Simulation summary

GdAg2CrO4 (space group P-3m1) / hybrid DFT (HSE06) / calculated least direct gap 3.51 eV
Y(ClO4)3 (space group P63/m) / r²SCAN + SOC / valence spin splitting 0.00 meV / valence spin splitting coefficient α 0.00 eV Å / conduction spin splitting 0.00 meV / conduction spin splitting coefficient α 0.00 eV Å
K3Tb3ThSe8 (space group R-3m) / r²SCAN+rVV10 shifted to the HSE06 gap (remark: 4f levels left out) / onset of direct absorption at 1 per μm 3.21 eV / calculated onset above band gap 0.46 eV / onset of direct absorption at 10 per μm 3.44 eV / direct absorption at 589 nm 0.00 per μm / efficiency of an ideal solar cell 0.5 μm thick by direct absorption 2.5 %
monoclinic Ag2CdSnSe3S (space group Cm) / r²SCAN+rVV10 / field gradient Vzz (Ag) -4.45 ×10²¹ V/m² / field gradient's asymmetry (Ag) 0.38 / field gradient Vzz (Cd) 3.53 ×10²¹ V/m² / field gradient's asymmetry (Cd) 0.38 / field gradient Vzz (Sn) -0.66 ×10²¹ V/m² / field gradient's asymmetry (Sn) 0.68
tetragonal Fr3Ag2F6 (space group I4/mmm) / hybrid DFT (HSE06) / sizes of the largest moments within atomic spheres (Ag) 0.27 μB
orthorhombic Y2PdAg3 (space group Pmm2) / DFT (r2SCAN) / interband ε2 (0.5 eV) 56 / interband ε2 (0.75 eV) 46 / interband ε2 (1 eV) 38 / interband ε2 (1.25 eV) 24 / interband ε2 (1.5 eV) 20 / interband ε2 (2 eV) 9.0
orthorhombic Cs4Au2BiAs (space group Amm2) / r²SCAN+rVV10 / electron effective mass 0.48 electron masses
Ba4Mg3H14 (space group P-62m) / r²SCAN shifted to the HSE06 gap / refractive index at 589 nm (across c) 1.99 / refractive index at 589 nm (along c) 1.96
orthorhombic SrLaAuTeSe2 (space group Cmcm) / r²SCAN+rVV10 / quadrupole coupling size (La) 18.8 MHz / highest NQR line (La) 4.00 MHz / field gradient Vzz (Te) -23.8 ×10²¹ V/m² / field gradient's asymmetry (Te) 0.17 / field gradient Vzz (Se) 20.5 ×10²¹ V/m² / field gradient's asymmetry (Se) 0.07
monoclinic V3CrIr6 (space group P21/m) / DFT (r2SCAN) / formation energy -0.5 eV per atom
RhGeRuO6 (space group P42nm) / DFT (r2SCAN) / shear modulus 123 GPa / Young's modulus 319 GPa / Poisson ratio 0.30 / density 6.81 g/cm³ / hydrostatic bulk modulus 259 GPa / universal anisotropy index 1.6
orthorhombic SrMg6In6 (space group Immm) / DFT (r2SCAN) / nearest neighbours (In–In) 2.94 Å / nearest neighbours (Mg–In) 2.99 Å / nearest neighbours (Sr–In) 3.45 Å
tetragonal Sc2HfAl9 (space group P4/mmm) / DFT (r2SCAN) / interband ε2 (0.5 eV) 42 / interband ε2 (0.75 eV) 31 / interband ε2 (1 eV) 21 / interband ε2 (1.25 eV) 17 / interband ε2 (1.5 eV) 17 / interband ε2 (2 eV) 26
tetragonal Au2PdSn (space group I-4m2) / DFT (r2SCAN) / states at the Fermi level per eV per atom of its element (Au 5d) 0.11 / states at the Fermi level per eV per atom of its element (Pd 4d) 0.35 / states at the Fermi level per eV per atom of its element (Sn 5s) 0.15 / states at the Fermi level per eV per atom of its element (Sn 5p) 0.47
rhombohedral CaLa2Pt (space group R3m) / DFT (r2SCAN) / mean Bader basin volume (Ca) 38.2 Å³ / mean Bader basin volume (La) 39.3 Å³ / mean Bader basin volume (Pt) 35.1 Å³
Bi2SeS2 (space group R-3m) / r²SCAN+rVV10 shifted to the HSE06 gap / refractive index at 589 nm (across c) 4.96 / refractive index at 589 nm (along c) 4.61